Calculated properties

formula  symmetry  method  N(EF) [per eV per atom]
Nd12Re5C15  P-62m  r²SCAN  0.21